First-principles data

[PBE] CsAlCr2Se4 (space group F222): net magnetization = 0.00 Bohr magnetons per atom